First-principles data

NbLaMg2O6 [C2/m, #12] was studied in HSE06@PBE, where its calculated bandgap equals 4.66 eV.
BeSO4 [I-4, #82] (at 8 GPa) was studied in GW (G0W0@PBE), where its calculated bandgap equals 10.64 eV.
Within HSE06@PBE, Hf2In2O7 [C2/m, #12] (at 6 GPa) is found to have a calculated bandgap of 1.76 eV.
HgCdTe2 [Pmn21, #31] was studied in HSE06, where its calculated bandgap equals 0.38 eV.